Computed values

We ran transition-state theory on HSE06-D3(BJ)//r²SCAN+rVV10 on the reaction SiHCl3(g) → SiCl3* + H* (dissociative adsorption) at two neighbouring rebonded atoms at a step's foot (bare Si and bare Si) on clean Si(001)-2×1 with rebonded SB steps (4.73 nm² cell) (remark: r2SCAN+rVV10 missed its lab check on barriers; a structure isn't fully relaxed; the steps were kept buckled, though a level form with spins is lower in some methods) and found that its log₁₀ of the rate of crossing the barrier from the gas, per free site, in s⁻¹, at p = 1 Torr and T = 600 °C is 4.3, its log₁₀ of the rate of crossing the barrier from the gas, per free site, in s⁻¹, at p = 1 Torr and T = 800 °C is 3.8, its log₁₀ of the rate of crossing the barrier from the gas, per free site, in s⁻¹, at p = 1 Torr and T = 1000 °C is 3.6, its log10 of the rate constant in s⁻¹ from the adsorbed state at 400 °C is 11.4, its log10 of the rate constant in s⁻¹ from the adsorbed state at 600 °C is 11.5 and its log10 of the rate constant in s⁻¹ from the adsorbed state at 800 °C is 11.6. We ran transition-state theory on RPBE//r²SCAN+rVV10 on the reaction AsH3(g) → AsH2* + H* (dissociative adsorption) at the two atoms of one dimer (bare Si and bare Si) on clean Ge(001)-2×1, with its top layer of Si (2.56 nm² cell) (remark: r2SCAN+rVV10 missed its lab check on barriers) and found that its log₁₀ of the rate of crossing the barrier from the gas, per free site, in s⁻¹, at p = 1 Torr and T = 300 °C is 1.0, its log₁₀ of the rate of crossing the barrier from the gas, per free site, in s⁻¹, at p = 1 Torr and T = 400 °C is 1.2, its log₁₀ of the rate of crossing the barrier from the gas, per free site, in s⁻¹, at p = 1 Torr and T = 500 °C is 1.4, its log10 of the rate constant in s⁻¹ from the adsorbed state at 300 °C is 8.9, its log10 of the rate constant in s⁻¹ from the adsorbed state at 400 °C is 9.5 and its log10 of the rate constant in s⁻¹ from the adsorbed state at 500 °C is 9.9. When the reaction O-Zr(NMe2)3* + NH3 → O-Zr(NH2)(NMe2)2* + HNMe2 (co-reactant's ligand exchange; following O-H* + Zr(NMe2)4 → O-Zr(NMe2)3* + HNMe2; the grafted Zr is bonded to one O and one OH of the surface) on OH-terminated α-cristobalite SiO2(101), 4.9 single SiOH/nm² (periodic surface cell, 1.63 nm²) is calculated with transition-state theory on rev-vdW-DF2//r²SCAN+rVV10 (remark: r2SCAN+rVV10 missed its lab check on barriers; a barrierless path may exist; a lower path may exist), the log₁₀ of the rate of crossing the barrier from the gas, per free site, in s⁻¹, at p = 1 Torr and T = 100 °C is -4.6, the log₁₀ of the rate of crossing the barrier from the gas, per free site, in s⁻¹, at p = 1 Torr and T = 200 °C is -3.3, the log₁₀ of the rate of crossing the barrier from the gas, per free site, in s⁻¹, at p = 1 Torr and T = 300 °C is -2.4, the log₁₀ of the rate of crossing the barrier from the gas, per free site, in s⁻¹, at p = 1 Torr and T = 400 °C is -1.8, the log10 of the rate constant in s⁻¹ from the adsorbed state at 100 °C is -1.1 and the log10 of the rate constant in s⁻¹ from the adsorbed state at 200 °C is 1.7. We ran transition-state theory on HSE06-D3(BJ)//r²SCAN+rVV10 on the etch step (*N)SiF3 + PF5(g) → *N(PF4) + SiF4(g) (PF5 breaking the last Si-N back bond; once the site has reacted with 2 HF; the site also has a dative bond) on β-Si3N4(0001) passivated by 6.0 NH2 and 6.0 NH per nm² (1.50 nm^2 surface supercell) (remark: r2SCAN+rVV10 missed its lab check on barriers; a higher saddle may lie on the way; other bonds change too; the reference surface relaxed to a lower form) and found that its log10 of the rate per vacant site in s⁻¹ for barrier crossing from the gas phase, 1 Torr and 25 °C is -25.4, its log10 of the rate per vacant site in s⁻¹ for barrier crossing from the gas phase, 1 Torr and 250 °C is -14.7, its log10 of the rate per vacant site in s⁻¹ for barrier crossing from the gas phase, 1 Torr and 600 °C is -8.9, its log10 of the rate constant (s⁻¹) from the adsorbed state at 25 °C is -17.8, its log10 of the rate constant (s⁻¹) from the adsorbed state at 250 °C is -5.6 and its log10 of the rate constant (s⁻¹) from the adsorbed state at 600 °C is 0.9. When the reaction Zn(C2H5)2(g) + H* → ZnC2H5* + C2H6(g) (exchange with a surface group; the molecule's C atom bonds to the surface group's H atom, and the rest of the molecule stays on the surface) at a surface P atom on H-covered InP(001)-2×2 (one hydrogen bonded to each dimer, in-plane cell area 1.39 nm²) is calculated with transition-state theory on ωB97M-V//r²SCAN+rVV10 (remark: not checked against measurements), the log₁₀ of the rate of crossing the barrier from the gas, per free site, in s⁻¹, at p = 1 Torr and T = 400 °C is -3.5, the log₁₀ of the rate of crossing the barrier from the gas, per free site, in s⁻¹, at p = 1 Torr and T = 550 °C is -2.7, the log₁₀ of the rate of crossing the barrier from the gas, per free site, in s⁻¹, at p = 1 Torr and T = 700 °C is -2.0, the log10 of the rate constant in s⁻¹ from the adsorbed state at 400 °C is 2.9, the log10 of the rate constant in s⁻¹ from the adsorbed state at 550 °C is 4.7 and the log10 of the rate constant in s⁻¹ from the adsorbed state at 700 °C is 5.9. When the reaction O-GaMe2* + H2O → O-GaMe(OH)* + CH4 (co-reactant's ligand exchange; following O-H* + GaMe3 → O-GaMe2* + CH4; the grafted Ga is bonded to two O of the surface) on amorphous InGaZnO4 with an areal OH density of 6.9 groups/nm² (periodic surface cell, 1.16 nm²) is calculated with transition-state theory on r²SCAN+rVV10 (remark: this method missed its lab check on barriers; a lower path may exist; one patch of a glass that a learned potential made; other bonds change too; the barrier may be largely the molecule's release from another site), the log₁₀ of the rate of crossing the barrier from the gas, per free site, in s⁻¹, at p = 1 Torr and T = 200 °C is -2.3, the log₁₀ of the rate of crossing the barrier from the gas, per free site, in s⁻¹, at p = 1 Torr and T = 300 °C is -1.6, the log₁₀ of the rate of crossing the barrier from the gas, per free site, in s⁻¹, at p = 1 Torr and T = 400 °C is -1.1, the log10 of the rate constant in s⁻¹ from the adsorbed state at 100 °C is -5.5, the log10 of the rate constant in s⁻¹ from the adsorbed state at 200 °C is -1.7 and the log10 of the rate constant in s⁻¹ from the adsorbed state at 300 °C is 0.8. When the ligand transfer Cl* + CH3COOH → CH3COO* + HCl, which hands CH3COO to a top Hf atom (originally bonded to 4 O and 3 Cl) on HfO2(-111) (monoclinic, chlorinated surface, 9.2 Cl/nm²) (1.31 nm^2 surface supercell) is calculated with transition-state theory on RPBE//r²SCAN+rVV10 (remark: r2SCAN+rVV10 missed its lab check on barriers; includes the strain of a crowded layer), the log10 of the rate per vacant site in s⁻¹ for barrier crossing from the gas phase, 1 Torr and 150 °C is -13.7, the log10 of the rate per vacant site in s⁻¹ for barrier crossing from the gas phase, 1 Torr and 250 °C is -11.1 and the log10 of the rate per vacant site in s⁻¹ for barrier crossing from the gas phase, 1 Torr and 350 °C is -9.3. We ran transition-state theory on ωB97M-V//r²SCAN+rVV10 on the reaction O-SiMe2(NMe2)* + H2O → O-SiMe2(OH)* + HNMe2 (co-reactant's ligand exchange; following O-H* + SiMe2(NMe2)2 → O-SiMe2(NMe2)* + HNMe2; the grafted Si is bonded to one O of the surface) on hydroxylated (0001) surface of α-Al2O3 with a bridging OH density of 15.3 nm⁻² (periodic surface cell, 1.37 nm²) (remark: r2SCAN+rVV10 missed its lab check on barriers) and found that its log₁₀ of the rate of crossing the barrier from the gas, per free site, in s⁻¹, at p = 1 Torr and T = 100 °C is -13.4, its log₁₀ of the rate of crossing the barrier from the gas, per free site, in s⁻¹, at p = 1 Torr and T = 200 °C is -10.3, its log₁₀ of the rate of crossing the barrier from the gas, per free site, in s⁻¹, at p = 1 Torr and T = 300 °C is -8.2, its log₁₀ of the rate of crossing the barrier from the gas, per free site, in s⁻¹, at p = 1 Torr and T = 400 °C is -6.8, its log10 of the rate constant in s⁻¹ from the adsorbed state at 100 °C is -10.6 and its log10 of the rate constant in s⁻¹ from the adsorbed state at 200 °C is -6.0.